Computed values

Within r2SCAN-D4//ωB97X-D3(BJ), the gas-phase electron-impact dissociative ionization ZnCl₂(AsH₃) + e⁻ → AsH₃⁺ + ZnCl₂ + 2e⁻ (remark: not checked against measurements) is found to have a 0 K thermochemical threshold energy of 10.05 eV.

Ru deposition on an Ru(0001) substrate by thermal ALD with sequential exposures to RuO₄ and then H₂ (doses: 10 Pa for 2 s then 100 Pa for 10 s, with 5 s purges) was studied in a mean-field microkinetic model on RPBE//rev-vdW-DF2 (worse than guessing on published processes) (remark: this model missed its lab check; self-limited growth), where its net growth per cycle (GPC) of Ru at 200 °C equals 0.81 atoms/nm², its net growth per cycle (GPC) of Ru at 300 °C equals 1.8 atoms/nm² and its net growth per cycle (GPC) of Ru at 400 °C equals 0.15 atoms/nm².

Within rev-vdW-DF2, an adlayer of PF3 on Ru/Si-terminated CsCl-type RuSi(110) (0.97 nm² cell) is found to have a work function of the adsorbate-covered surface at 4.1 per nm² of 5.29 eV, an adsorbate Bader charge, averaged over the adlayer, at 4.1 adsorbates/nm² of -0.01 e, a work function of the adsorbate-covered surface at 5.1 per nm² of 5.31 eV, an adsorbate Bader charge, averaged over the adlayer, at 5.1 adsorbates/nm² of -0.02 e, a work function of the adsorbate-covered surface at 6.2 per nm² of 5.31 eV and an adsorbate Bader charge, averaged over the adlayer, at 6.2 adsorbates/nm² of -0.03 e.

Within LDA, a bilayer of WSSe (S-W-Se from the bottom) in AbA AbA stacking (stacking order: bottom → top, anions: uppercase) (remark: not checked against measurements) is found to have a relative stacking energy (AbA BcB set to zero) of 70.86 meV per unit cell, an interlayer distance between facing atomic planes of 3.731 angstrom and an electrostatic potential difference (vacuum above minus vacuum below) of 1341.0 mV.

the reaction Si2H6* → 2 SiH3* on Cu(111) was studied in RPBE//rev-vdW-DF2 (remark: not checked against measurements; an adsorbate has partly split), where its reaction energy with each species adsorbed separately equals -0.24 eV.

Within LDA, P42/nmc-phase HfO₂ with 12.5% Gd and 6.25% Ti cation substitution, compensated by vacancies on 3.12% of the O sites (0 GPa, Hf₂₆Gd₄Ti₂O₆₂ quasirandom supercell, single configuration) (remark: not checked against measurements; the tetragonal cell is distorted, and is tetragonal only on average; nearer to cubic than to tetragonal; 4f levels left out) is found to have a calculated E_g (counting any defect levels) of 3.07 eV.

The reaction Ge2H6(g) → GeH3* + GeH3* (dissociative adsorption; GeH3 goes to the Si atom and GeH3 to the Ge atom) at two bonded surface atoms (bare Si and bare Ge) on otherwise H-covered Si(110) (1.25 nm² cell) was studied in HSE06-D3(BJ)//r2SCAN+rVV10 with a CCSD(T) cluster correction (remark: not checked against measurements; other bonds change too; the product isn't quite the equation's), where its product energy referenced to the separated reactants equals -0.99 eV.

Within LC-ωPBE-D3(BJ)/SMD//B3LYP-D4 with no outer waters, the aqueous conversion of [LaF(OH)(H2O)6]⁺ (distorted dodecahedral, singlet) to [LaF(OH)(H2O)2]⁺ (tetrahedral, singlet) (water in the balanced reaction taken as liquid) (remark: not checked against measurements) is found to have a change in standard Gibbs free energy at 25 °C of -18.8 kJ mol⁻¹.